Computed values

| Compound | Space group | Theory | Result |
|---|---|---|---|
| Cd2 Hg4 S1 Se5 | P1 | Stillinger-Weber (force field) | Voigt–Reuss–Hill shear modulus 23.44 GPa; isotropic Young's modulus in the Voigt–Reuss–Hill (VRH) scheme 61.49 GPa; maximum zone-centre phonon frequency ω_max of the modelled cell 334.8 cm⁻¹; E_mix (ref. CdHg2Se3 and CdHg2S3, both Cc) 1.381 meV per atom; Poisson's ratio (Voigt–Reuss–Hill average) 0.312; polycrystalline P-wave velocity 3.419 km s⁻¹ |
| Pu1 Zn2 | Fd-3m | DFT-PBEsol | DOS within ~0.4 eV of EF 1.803 states/eV per atom; spin polarisation of the electronic states near the Fermi level 67.92 %; largest single-site spin moment (m_max) 5.011 Bohr magnetons |